Simulation summary

Compound  Symmetry  Method  Formation energy [eV per atom]
Ga3MoNi12  P4/mmm  DFT (r2SCAN)  -0.2
C11H8CdClN3S  P-1  r2SCAN+rVV10  -0.1
CoO5SbSr  C2/c  r2SCAN+U  -2.0
BO4Sb  I41/amd  DFT (r2SCAN)  -1.8
La4STe3  R-3m  r2SCAN+rVV10  -2.0
Ir2SnZr  P63/mmc  DFT (r2SCAN)  -0.7
AsFeMg2O6  R3  r2SCAN+U  -2.2
Sr5InGa5  P-6m2  DFT (r2SCAN)  -0.5
Cs2H6Pt  Fm-3m  DFT (r2SCAN)  -0.5
Ti4GaP  P4/mcc  DFT (r2SCAN)  -0.7
F11I2Sb2  C2  r2SCAN+rVV10  -2.1
CuMn3(PO4)4  Pm  r2SCAN+U  -2.2
InSc3Zr2  Pmc21  DFT (r2SCAN)  -0.2
GeIn2SnTe4  P2/m  r2SCAN+rVV10  -0.3
Al3La4Sn  Pmm2  DFT (r2SCAN)  -0.6
C12H16MgO8  P21/c  r2SCAN+rVV10  -0.6